Simulation summary

At the binary-encounter-Bethe (BEB) theory on Hartree-Fock orbitals with an ωB97M-V threshold level, gaseous Co(CO)(NO)(N2) (name: carbonyl(dinitrogen)(nitrosyl)cobalt) (remark: not checked against measurements; its ionization threshold is unsure; Hartree-Fock's electronic state may differ from DFT's; spin-contaminated) shows a total EI cross section (8 eV) of 0.0503 Å², a total EI cross section (10 eV) of 0.247 Å², a total EI cross section (12 eV) of 0.548 Å², a total EI cross section (15 eV) of 1.07 Å², a total EI cross section (20 eV) of 2.37 Å² and a total EI cross section (30 eV) of 5.37 Å².

At the binary-encounter-Bethe (BEB) theory on Hartree-Fock orbitals with an ωB97M-V threshold level, gaseous LuCl2 (name: lutetium dichloride) (remark: not checked against measurements; Hartree-Fock's electronic state may differ from DFT's) shows a total EI cross section (8 eV) of 0.171 Å², a total EI cross section (10 eV) of 0.537 Å², a total EI cross section (12 eV) of 0.840 Å², a total EI cross section (15 eV) of 2.31 Å², a total EI cross section (20 eV) of 4.90 Å² and a total EI cross section (30 eV) of 7.87 Å².